Calculated properties

Compound & Space group & System & Functional & Result \\
\hline
CaMgBi & - & (100) film, about 9 Å thick (on the ordered crystal's own axes), with Sr for the outermost Ca & r2SCAN meta-GGA & DOS near E$_F$ (about ±0.2 eV) 0.372 states/eV per atom \\
La3Ag4Sn2Ge2 & C2/m & (110) surface, 19.4 Å film & DFT (PBEsol) & DOS near E$_F$ (about ±0.2 eV) 0.480 states/eV per atom \\
CoNiCu6 & R3m & - & r2SCAN meta-GGA & DOS near E$_F$ (about ±0.2 eV) 0.503 states/eV per atom; electron spin polarization in an energy window around E$_F$ -42.85 %; largest atomic spin magnetic moment 1.982 μ_B \\
Sc-Ru-Ga compound Sc$_3$Ru$_2$Ga & P4/mmm & (110) surface, 9.1 Å slab & N12 & DOS near E$_F$ (about ±0.2 eV) 0.825 states/eV per atom \\